Computed values

Crystal, Symmetry, Case, Method, Substitutional energy [eV]
Ge2Si3C3, Pm, "B atom occupying a C lattice site (site 1 of 3), 1/12 substitution", SevenNet-l3i5 (machine-learned potential), -0.39
Zr4O (zirconium oxide), R-3, "Cl atom occupying an O lattice site (site 1 of 2), 1/6 substitution", MACE-MPA-0 (machine-learned potential), 4.63
Mg-Y-Pt compound Mg2YPt9, P4/mmm, "Ca atom occupying a Mg lattice site, 1/4 substitution", DFT-PBEsol, 0.10
Al4Zr2C5 (aluminum zirconium carbide), R-3m, "Mo atom occupying a Zr lattice site, 1/6 substitution", SevenNet-0 (machine-learned potential), 2.22